r²SCAN+rVV10 predicts that the MoCl5 adsorption complex on an isolated two-dimensional WSe2 single layer (adsorbed as the whole molecule, 0.66 per square nanometre) (remark: the gap nearly closes, so it's sensitive to the cell and method) has a minimum nonbonded Cl(ads)···Se(surf) distance of 3.58 angstrom and a largest change in Mo–Cl bond distance upon adsorption of 0.034 angstrom.